Calculated properties

r²SCAN run on AlGa4Mg5 (#123) finished: minimum Mg–Ga interatomic distance = 2.94 Å, shortest Al–Al distance = 2.99 Å
r2SCAN+rVV10 run on Ga2PbI2Br2 (#12) finished: zz component of the Pb electric-field-gradient tensor in its principal axis system = 10.1 ×10²¹ V/m², Pb quadrupolar asymmetry parameter ηQ = 0.29, zz component of the Ga electric-field-gradient tensor in its principal axis system = -1.88 ×10²¹ V/m², Ga quadrupolar asymmetry parameter ηQ = 0.32, unsigned quadrupole coupling constant (QCC) of Ga = 7.78 MHz, maximum gallium nuclear quadrupole resonance (NQR) frequency = 3.96 MHz
r2SCAN+rVV10 run on C12H6O2Br4 (#5) finished: ΔE(VB1–VB2) = 0.70 eV
r²SCAN run on Gd3NCl6 (#2) finished: Pugh's ratio B/G = 1.65, compressional wave velocity = 3.64 km/s, shear-wave speed cs = 2.11 km/s, average elastic wave velocity vm = 2.34 km/s, T_Debye = 240 K, minimum lattice thermal conductivity = 0.52 W m-1 K-1